Y<sub>2</sub>Cu(SO<sub>4</sub>)<sub>2</sub>(TeO<sub>3</sub>)<sub>2</sub> (P-1), at 600 K / r²SCAN / a-axis lattice thermal conductivity of a single 100 nm grain: 1.5 W/mK / κ<sub>L</sub> along b in a single 100 nm grain: 0.99 W/mK / lattice thermal conductivity κ<sub>L</sub> of an individual 100 nm crystallite along the c axis: 1.1 W/mK
BaAg<sub>2</sub>SnS<sub>4</sub> (I222), at 300 K / r²SCAN / a-axis lattice thermal conductivity of a single 100 nm grain: 0.66 W/mK / κ<sub>L</sub> along b in a single 100 nm grain: 0.44 W/mK / lattice thermal conductivity κ<sub>L</sub> of an individual 100 nm crystallite along the c axis: 0.48 W/mK
Mg<sub>14</sub>ZnMnO<sub>16</sub> (Pmmm), at 300 K / r2SCAN+U / a-axis lattice thermal conductivity of a single 100 nm grain: 12 W/mK / κ<sub>L</sub> along b in a single 100 nm grain: 10 W/mK / lattice thermal conductivity κ<sub>L</sub> of an individual 100 nm crystallite along the c axis: 9.3 W/mK
Mg<sub>14</sub>ZnNiO<sub>16</sub> (P4/mmm), at 600 K / r2SCAN+U / a-axis lattice thermal conductivity of a single 100 nm grain: 7.4 W/mK / κ<sub>L</sub> along b in a single 100 nm grain: 7.4 W/mK / lattice thermal conductivity κ<sub>L</sub> of an individual 100 nm crystallite along the c axis: 7.9 W/mK
Cu<sub>2</sub>ScCrO<sub>4</sub> (P-3m1), at 600 K / r2SCAN+U / a-axis lattice thermal conductivity of a single 100 nm grain: 8.3 W/mK / κ<sub>L</sub> along b in a single 100 nm grain: 8.3 W/mK / lattice thermal conductivity κ<sub>L</sub> of an individual 100 nm crystallite along the c axis: 11 W/mK
BaBi<sub>2</sub>O<sub>6</sub> (P-31m), at 300 K / r²SCAN / a-axis lattice thermal conductivity of a single 100 nm grain: 3.6 W/mK / κ<sub>L</sub> along b in a single 100 nm grain: 3.6 W/mK / lattice thermal conductivity κ<sub>L</sub> of an individual 100 nm crystallite along the c axis: 1.9 W/mK
SrMg<sub>2</sub>CrN<sub>4</sub> (Pmn2<sub>1</sub>), at 300 K / r²SCAN / a-axis lattice thermal conductivity of a single 100 nm grain: 5.3 W/mK / κ<sub>L</sub> along b in a single 100 nm grain: 2.9 W/mK / lattice thermal conductivity κ<sub>L</sub> of an individual 100 nm crystallite along the c axis: 4.3 W/mK
Zn<sub>2</sub>SeS (R3m), at 600 K / r²SCAN / a-axis lattice thermal conductivity of a single 100 nm grain: 4.2 W/mK / κ<sub>L</sub> along b in a single 100 nm grain: 4.2 W/mK / lattice thermal conductivity κ<sub>L</sub> of an individual 100 nm crystallite along the c axis: 3.7 W/mK